We ran r²SCAN on HSE06 geometries on Nb on the Si site in 4H-silicon carbide (4H polytype, charge 0, spin 1/2, on the quasi-cubic site of Si, about C1 symmetry, nucleus: Si with 4 C at 1.85 to 1.89 Å, 3.16 Å from the atom with the most spin) (remark: not fully relaxed) and found that its atomic spin population (Voronoi partitioning) is 0.017 electrons.